Calculated properties

BiPtTe (Pmn21)
functional: r²SCAN+rVV10
free-carrier plasma energy without interband screening: 4.51 eV
minimum Drude plasma frequency over polarization directions: 4.23 eV
first (lowest) plasmon energy: 16.37 eV
solar absorptance at zero transmittance: 45 %
T_vis of a 10 nm film: 21 %
spectral width of the indefinite-permittivity range: 0.00 eV

FeCo2 (I4/mmm)
functional: r²SCAN
free-carrier plasma energy without interband screening: 7.17 eV
minimum Drude plasma frequency over polarization directions: 6.58 eV
first (lowest) plasmon energy: 12.02 eV
LSPR quality factor −ε′/ε″ (λ = 633 nm): 0.25
solar absorptance at zero transmittance: 33 %
T_vis of a 10 nm film: 17 %

Sc4AsP3 (Cmmm)
functional: r²SCAN
free-carrier plasma energy without interband screening: 2.57 eV
first (lowest) plasmon energy: 0.65 eV
width of the transparent region above the plasmon frequency: 0.00 eV
solar absorptance at zero transmittance: 58 %
T_vis of a 10 nm film: 32 %
spectral width of the indefinite-permittivity range: 0.00 eV

MgPd2Sb2 (Pmmn)
functional: r²SCAN
free-carrier plasma energy without interband screening: 4.40 eV
minimum Drude plasma frequency over polarization directions: 3.72 eV
first (lowest) plasmon energy: 15.87 eV
LSPR quality factor −ε′/ε″ (λ = 633 nm): 0.52
solar absorptance at zero transmittance: 37 %
T_vis of a 10 nm film: 34 %

Sr2RhPd3Bi4 (P-4m2)
functional: r²SCAN+rVV10
free-carrier plasma energy without interband screening: 4.08 eV
minimum Drude plasma frequency over polarization directions: 1.64 eV
first (lowest) plasmon energy: 10.98 eV
LSPR quality factor −ε′/ε″ (λ = 633 nm): 0.58
solar absorptance at zero transmittance: 41 %
T_vis of a 10 nm film: 49 %

Sc2FeAgC (P4/mmm)
functional: r²SCAN
free-carrier plasma energy without interband screening: 3.08 eV
minimum Drude plasma frequency over polarization directions: 2.94 eV
first (lowest) plasmon energy: 8.32 eV
solar absorptance at zero transmittance: 50 %
T_vis of a 10 nm film: 31 %
spectral width of the indefinite-permittivity range: 0.00 eV

CaHf2N3 (Immm)
functional: r²SCAN
free-carrier plasma energy without interband screening: 3.06 eV
minimum Drude plasma frequency over polarization directions: 2.52 eV
first (lowest) plasmon energy: 13.10 eV
interband transition threshold: 0.34 eV
solar absorptance at zero transmittance: 69 %
T_vis of a 10 nm film: 67 %

Sr4Pd3In (Pmm2)
functional: r²SCAN
free-carrier plasma energy without interband screening: 2.91 eV
minimum Drude plasma frequency over polarization directions: 1.92 eV
first (lowest) plasmon energy: 6.61 eV
LSPR quality factor −ε′/ε″ (λ = 633 nm): 0.29
solar absorptance at zero transmittance: 45 %
T_vis of a 10 nm film: 41 %